Computed values

Within DFT (r2SCAN), CdCN2 [R-3m] is found to have a density of 4.79 g/cm³, an energy above competing phases of -13 meV/atom and a cohesive energy of 4.59 eV/atom.
Al2Ag2Te3Se [C2, No. 5] was studied in hybrid DFT (HSE06), where its calculated least direct gap equals 2.07 eV.
CdHg2Ca [Fm-3m, No. 225] was studied in r2SCAN+rVV10, where its bulk modulus equals 53 GPa.
Within DFT (r2SCAN), the (10-12) MnBaTeO6 surface [P-31c, No. 163] is found to have an ionization potential of 5.56 eV.
LiScGeO4 [Pnma] was studied in MPB, on r2SCAN with the gap of HSE06, where its shortest wavelength at which a waveguide's dispersion is anomalous equals 615 nm.
Within derived from AMSET without the carriers' screening of phonons (r2SCAN's bands fitted to HSE06's, with spin-orbit coupling), and from the phonons' Boltzmann equation (r2SCAN), chalcopyrite CuBS2 is found to have a peak figure of merit with holes at 600 K for the lattice scaled from 300 K of 0.243.
Ba2AsBr [R-3m] was studied in DFT (r2SCAN), where its lattice thermal conductivity along a at 300 K by the Boltzmann equation in r2SCAN equals 2.32 W/(m K), its lattice thermal conductivity along b at 300 K by the Boltzmann equation in r2SCAN equals 2.32 W/(m K), its lattice thermal conductivity along c at 300 K by the Boltzmann equation in r2SCAN equals 1.00 W/(m K), its free path beyond which half of the heat is carried at 300 K by the Boltzmann equation in r2SCAN equals 16.2 nm, its mean lattice thermal conductivity with one isotope of each element at 300 K by the Boltzmann equation in r2SCAN equals 1.89 W/(m K) and its share of the heat-carrying phonons' scattering that is by four-phonon collisions at 300 K by the Boltzmann equation in r2SCAN equals 23.8 %.
Within r2SCAN+rVV10, In5ZnHo [P4/mmm, No. 123] (remark: 4f moments left out) is found to have a magnetic moment of 0.00 μB/atom.